Simulation summary

Compound  Symmetry  Case  Method  Remark  Result
HfO2  Pca21  La on Hf's site next to Zr on Hf's site, charge 0, spin 1/2, about C1 symmetry, nucleus: O with 1 O at 2.08 Å, 2 Hf at 2.09 to 2.10 Å and 1 La at 2.32 Å, with the most spin  HSE06  a lower, rearranged state exists; the electron may be partly the host's own  ¹⁷O hyperfine coupling (A_xx + A_yy + A_zz)/3 -58.1 MHz; ¹⁷O dipolar hyperfine coupling T (A∥ = a_iso + 2T) -87.2 MHz; oxygen-17 quadrupole coupling constant (QCC) -9.03 MHz; electric field gradient asymmetry parameter 0.40; integrated spin magnetization in the atom's Voronoi volume 0.528 electrons; integrated s spin density inside the atomic PAW sphere 0.011 electrons
alpha-Al2O3  R-3c  Ru on Al's site, charge 0, spin 1/2, about C3 symmetry, nucleus: O with 4 Al at 1.84 to 1.98 Å, 3.84 Å from the atom with the most spin, mean of 3 alike  PBEsol on HSE06 geometries  -  ¹⁷O hyperfine coupling (A_xx + A_yy + A_zz)/3 -1.49 MHz; ¹⁷O dipolar hyperfine coupling T (A∥ = a_iso + 2T) -0.51 MHz; oxygen-17 quadrupole coupling constant (QCC) 2.14 MHz; integrated spin magnetization in the atom's Voronoi volume 0.002 electrons
N2OSi2  Cmc2_1, no. 36  Co_Si, charge -2, spin 3/2, about C1 symmetry, nucleus: O with 1 Si at 1.56 Å and 1 Co at 1.87 Å, 1.87 Å from the atom with the most spin  PBEsol on HSE06 geometries  -  ¹⁷O hyperfine coupling (A_xx + A_yy + A_zz)/3 -14.5 MHz; ¹⁷O dipolar hyperfine coupling T (A∥ = a_iso + 2T) -2.59 MHz; oxygen-17 quadrupole coupling constant (QCC) -2.36 MHz; integrated spin magnetization in the atom's Voronoi volume 0.120 electrons
hexagonal La2O3  -  Co_La, charge +2, spin 3, about Cs symmetry, nucleus: O with 1 Co at 1.79 Å and 3 La at 2.61 to 2.77 Å, 1.79 Å from the atom with the most spin  DD-PBE0 on HSE06 geometries  a lower, rearranged state exists  ¹⁷O hyperfine coupling (A_xx + A_yy + A_zz)/3 -11.2 MHz; ¹⁷O dipolar hyperfine coupling T (A∥ = a_iso + 2T) 1.85 MHz; oxygen-17 quadrupole coupling constant (QCC) 2.19 MHz; integrated spin magnetization in the atom's Voronoi volume 0.454 electrons